Simulation summary

| Formula | Space group | Case | Method | Near-Fermi-level density of states (DOS, window half-width ≈ 0.2 eV) [states/eV per atom] |
|---|---|---|---|---|
| tetragonal Ag1 Al2 Zr2(100) surface | P4/mbm | 9.9 Å film | r²SCAN | 0.648 |
| hexagonal Ca6 Ge1 Pd2(10-10) surface | P-62m | 13.4 Å film | r²SCAN | 0.733 |